Calculated properties

r2SCAN meta-GGA gives Ba4Cu3SbO12 in R-3m a magnetization M of 0.00 μ_B/atom.
r²SCAN+rVV10 predicts that Cu2AlBS4 in Pmn21 has a volume of 16.0 Å³ per atom.
DD-r²SCANH with spin-orbit coupling gives tetragonal MgKAs in P4/nmm, No. 129 a calculated bandgap energy of 2.41 eV.
HSE06+D3 gives orthorhombic CdAg$_{2}$SeI$_{2}$ in Cmc2$_{1}$, No. 36 a volume of 31.7 Å³ per atom.